[DFT-r2SCAN] non-polar orthorhombic HfO2 (space group Pbcn) co-doped with 3.12 cat.% Sc and 3.12 cat.% Nb, unstressed, disorder represented by a single Hf30ScNbO64 quasirandom cell (remark: not checked against measurements): ΔE relative to the polar Pca2_1 phase = 15.6 meV per formula unit
[PBE0-D3(BJ)//ωB97X-D3(BJ)] the gas-phase dissociative electron attachment e⁻ + SnH2(PH3) → SnH2⁻ + PH3 (remark: not checked against measurements): thermodynamic threshold (T = 0 K) = -0.51 eV
[r2SCAN+rVV10//rev-vdW-DF2] reaction MoF6* + Si* → MoF5* + SiF* on Si-terminated tetragonal MoSi2(112) precovered with 16.9 Si per nm², simulation cell of 1.24 nm² in the surface plane (remark: the same calculation in rev-vdW-DF2 missed its lab check on clean surfaces' barriers; the layer rearranges into a lower form than its reference; the surface itself rearranges; the layer has a lower arrangement that the search missed; the path may rise further; only an estimate, as no saddle converged): activation barrier with respect to the separately adsorbed reactants = 1.52 eV
[rev-vdW-DF2 on r2SCAN+rVV10 geometries] amorphous organosilicate dielectric (SiCOH) with a CH2 bridge fraction of 0.25 (model composition Si32C16O48H32), reaction Si-O + HCl → Si-Cl + H-O of one molecule with one Si-O bond, avg. over 3 typical bond sites (remark: the same calculation in r2SCAN+rVV10 missed its lab check on reaction energies; the glass is a bond-switching model; at some sites the attacked bond doesn't fully break): ΔE_rxn (vs. free molecule + empty glass, negative = favourable) = 1.10 eV
[PBEsol on rescaled r2SCAN geometries] excess chlorine atom in a-MoN, in one cell, at the most stable site, with nearby atoms Mo 2.45, Mo 2.46, Mo 2.52, Mo 2.63, N 2.67, N 2.67 Å away, without zero-point energy (remark: not checked against measurements; a most stable site has a host atom moved to another place, and a lower one may have been missed; a learned potential made the glass): lowest site solution energy per atom referenced to gaseous Cl2 = -0.43 eV
[scalar-relativistic r2SCAN] iridium–lead neutral-atom pair in isolation, positive sign corresponds to δ+ on Pb, lowest electronic state obtained: dipole moment at a separation of 1 Å = 1.05 D, dipole moment at a separation of 1.1 Å = 0.34 D, dipole moment at a separation of 1.2 Å = 0.42 D, dipole moment at a separation of 1.3 Å = 0.72 D, dipole moment at a separation of 1.4 Å = 0.98 D, dipole moment at a separation of 1.5 Å = 1.10 D
[r2SCAN+rVV10] hexafluorobutadiene adsorbed on bare anatase TiO2(101), associative (non-dissociative) adsorption at 0.86 nm⁻² (remark: not checked against measurements; at best metastable, as a reacted form is lower in r2SCAN+rVV10): adsorption energy (negative if bound) = -0.86 eV
[ωB97M-V//ωB97X-D3(BJ)] e + Zn(CF3) → Zn+ + CF3- + e (ion-pair production, gas phase) (remark: not checked against measurements): thermodynamic threshold (T = 0 K) = 8.33 eV